Simulation summary

## binding of C3H2O4²⁻ to [Fe(C3H2O4)(H2O)4]⁺ in water to give [Fe(C3H2O4)2(H2O)2]⁻ and 2 H2O, ligand, in any protonation state: malonate
PBE0-D3(BJ)/SMD//B3LYP-D4 with no outer waters results
remark: the same calculation in ωB97M-V/SMD missed its lab check; the method's mean absolute error on like measurements is 8.8 log units
lg K for complex formation at 25 °C: 19.6

## Hf adatom on pristine freestanding monolayer h-BN
HSE06+rVV10 on r2SCAN+rVV10 geometries results
remark: the same calculation in r2SCAN+rVV10 missed its lab check
adsorption energy at the most stable site, relative to the isolated atom (positive = bound): 0.78 eV
transition-state energy relative to the isolated atom, for passage through the sheet: 3.28 eV

## amorphous InGaZnO4 generated with a cooling rate of 3 K/ps, Ga atom (neighbours O at 1.89, 1.90, 1.96 and 2.30 Å; nearest metal Zn at 2.78 Å; 1.51 Å from the defect) with the most spin in its sphere at an O vacancy (charge +1; the missing O was bonded to 1 Ga and 2 Zn; nearest metals Ga at 1.5 Å, Zn at 2.0 Å, Zn at 2.0 Å, Ga at 2.9 Å and Ga at 3.0 Å)
r2SCAN results
remark: a learned potential made the glass; this form is never the stable one in HSE06
s contribution to the local spin moment in the PAW sphere: 0.099 electrons
spin-up minus spin-down p occupancy of the atom's PAW sphere: 0.094 electrons
d-projected spin population within the atomic PAW sphere: 0.008 electrons

## amorphous In-Ga-Zn oxide (In:Ga:Zn = 1:1:2), In atom (neighbours O at 2.05, 2.15, 2.15, 2.26, 2.31 and 2.36 Å; nearest metal Zn at 3.02 Å; 5.19 Å from the defect) at an O vacancy (charge +1; the missing O was bonded to 1 In and 2 Zn; nearest metals Zn at 1.9 Å, In at 2.0 Å, Zn at 2.4 Å, Zn at 2.8 Å and In at 3.4 Å)
LAK on r2SCAN geometries results
remark: not checked against measurements; a learned potential made the glass; the isotropic part lacks core polarization; this form is never the stable one in HSE06
isotropic ¹¹⁵In HFCC: 119 MHz
smallest-magnitude principal value of the ¹¹⁵In hyperfine tensor: 116 MHz
principal ¹¹⁵In hyperfine coupling constant of intermediate magnitude: 116 MHz
principal ¹¹⁵In hyperfine coupling constant of greatest magnitude: 125 MHz

## amorphous WO3 with 4.1 × 10¹⁴ OH/cm² (model of W native oxide), MoOCl4 adsorbed, 1.46 nm² surface unit cell
transition-state theory on HSE06-D3(BJ)//r2SCAN+rVV10 results
remark: not checked against measurements; one patch of a glass that a learned potential made
Arrhenius E_a for molecular desorption at 250 °C: 1.01 eV
log10 of the molecular desorption rate constant in s⁻¹ at 150 °C: 5.0
log10 of the molecular desorption rate constant in s⁻¹ at 250 °C: 7.3
log10 of the molecular desorption rate constant in s⁻¹ at 350 °C: 8.8
log10 of the molecular desorption rate constant in s⁻¹ at 450 °C: 9.9

## gas-phase dissociative ionization e⁻ + MoO2Cl2(py) → MoO2Cl(py)⁺ + Cl + 2 e⁻, py: pyridine
ωB97M-V//ωB97X-D3(BJ) results
remark: not checked against measurements
thermochemical threshold E_th(0 K): 10.18 eV

## amorphous In-Zn-O with In:Zn = 1:3, In atom (bonded to 5 O and 1 H; to 6 O without the defect; 1.87 Å from the defect) at an O vacancy holding one H (charge +1; as H on metal; the missing O was bonded to 3 In and 1 Zn; nearest metals Zn at 2.0 Å, In at 2.1 Å, In at 2.2 Å, In at 2.7 Å and Zn at 2.8 Å)
r2SCAN results
remark: not checked against measurements; a learned potential made the glass; without the cell's charged background, about 0.2 eV higher per unit of positive charge; with the core hole its sign may differ
In 1s binding energy shift without final-state effects, relative to the In average in the defect-free film: 0.03 eV
initial-state In 1s core-level shift (CLS) from the same atom's binding energy in the pristine structure: 0.14 eV

## amorphous mixed oxide of indium, gallium and zinc in the atomic proportions 1:4:1, Ga atom (neighbours O at 1.86, 1.87, 2.00 and 2.09 Å; nearest metal Ga at 3.01 Å; 1.81 Å from the defect) with the most spin in its sphere at an O vacancy (charge +1; the missing O was bonded to 3 Ga; nearest metals Ga at 1.8 Å, Ga at 2.0 Å, Ga at 2.2 Å, Ga at 3.1 Å and Zn at 3.1 Å)
LAK on r2SCAN geometries results
remark: a learned potential made the glass; it may ionize in a larger cell; this form is never the stable one in HSE06
s contribution to the local spin moment in the PAW sphere: 0.123 electrons
spin-up minus spin-down p occupancy of the atom's PAW sphere: 0.080 electrons
d-projected spin population within the atomic PAW sphere: 0.002 electrons

## (101) surface of α-cristobalite SiO2 with a single-silanol density of 4.9 nm⁻², Cl atom (in Cl2H2NSi; bonded to Si; one of 2 alike) of the adsorbed product of the step O-SiCl3* + NH3 → O-SiCl2(NH2)* + HCl (earlier: SiCl4 binds at O-H and loses Cl as HCl), surface concentration Γ = 0.61 nm⁻²
r2SCAN ΔSCF on r2SCAN+rVV10 geometries results
remark: its lab check passed, but had no case like this; the product may have lower forms
Cl 2p3/2 core ionization energy (relative to the vacuum level of the surface with no adsorbate, calibrated using one experimental peak): 205.85 eV

## ruthenium monoaluminide (RuAl) (space group Pm-3m, cubic), (6 -1 1) free surface, unreconstructed, vicinal to Al-ended (100), lowest-energy edge termination in PBEsol at midway chemical potentials, whose least coordinated atom is Al with 6 neighbours, stoichiometric
RPBE on rescaled PBEsol geometries results
remark: not checked against measurements
surface energy (chemical potentials midway between the pure elements' limits): 1.44 J m-2

## NaCl-type ZnO with Mg substituting 25% of the cations, zero stress, one Zn36Mg12O48 special quasirandom structure (SQS)
LDA results
remark: not checked against measurements
a lattice parameter: 4.200 Å

## amorphous Si3N4 with surface densities of 4.3 NH2 and 4.3 NH per nm², SiH3(NSi2H6) adsorbed, 1.16 nm² surface unit cell
transition-state theory on r2SCAN+rVV10 results
remark: not checked against measurements; one patch of a glass that a learned potential made; the slab has a lower form
Arrhenius E_a for molecular desorption at 250 °C: 0.58 eV
base-10 logarithm of the Arrhenius A factor for non-dissociative desorption in s⁻¹ at 250 °C: 17.5
log10 of the molecular desorption rate constant in s⁻¹ at 150 °C: 10.5
log10 of the molecular desorption rate constant in s⁻¹ at 250 °C: 11.9
log10 of the molecular desorption rate constant in s⁻¹ at 350 °C: 12.8

## bare wurtzite ZnO(10-10), C atom (in C2H6N; bonded to 3 H and N; C-N 1.42 Å) of the adsorbed product of the step Hf(NMe2)4 → Hf(NMe2)3* + NMe2*, coverage 0.75 per nm²
PBEsol ΔSCF on r2SCAN+rVV10 geometries results
remark: its lab check passed, but had no case like this; the product may have lower forms
C 1s core ionization energy (relative to the vacuum level of the surface with no adsorbate, calibrated using one experimental peak): 290.32 eV

## bare tungsten(110), reaction [C2H3O2]* + MoOCl4 → Cl* + [C2H3O2]MoOCl3* at a full inhibitor layer of acetic acid (bound by AcOH → C2H3O2* + ½ H2; 7.4 per nm²), in-plane cell area 1.48 nm², pressure of the gas 10 Pa
transition-state theory on optB88-vdW//r2SCAN+rVV10 results
remark: not checked against measurements; each molecule is taken to wait as the bound ion; from a constrained structure, not a true saddle; its electronic state is in doubt; the adsorbed precursor is ionized, so this holds only at about one per cell; the final products' energy is unknown; with estimated vibrations
common logarithm of the net per-site reaction rate in s⁻¹ at 250 °C, competition from other reactions ignored: -30.5
common logarithm of the net per-site reaction rate in s⁻¹ at 400 °C, competition from other reactions ignored: -21.1
common logarithm of the net per-site reaction rate in s⁻¹ at 550 °C, competition from other reactions ignored: -15.8

## reaction Ru(EtCp)* + O* → Ru* + cyclo[C(CH2CH3)CHCH(O)CHCH]* on Ru(10-11)
RPBE//rev-vdW-DF2 results
remark: this method puts whole depositions too far uphill
Δ_rE for separately adsorbed species: 1.75 eV

## SiClI2(a) → SiClI(a) + I(a) on the Si-terminated (110) face of Mo3Si
r2SCAN+rVV10//rev-vdW-DF2 results
remark: the same calculation in rev-vdW-DF2 missed its lab check
activation energy from the adsorbed reactant: 0.20 eV